Formula  Case  Functional  Remark  Shortest bond length Hf-F [Å]  Longest bond length Hf-F [Å]  Shortest bond length Hf-O [Å]  Longest bond length Hf-O [Å]
fluorinated m-HfO2(-111) at a coverage of 18.3 F atoms nm⁻²  surface Hf atom (bonded to 4 F and 4 O; 2.2 Å below the adsorbate-free surface's top heavy atom) beside intact adsorbed NH3, surface coverage 0.76 nm⁻²  r2SCAN+rVV10  the surface is metastable, as it has a lower form; a bond of the surface opens  1.91  2.21  2.10  2.39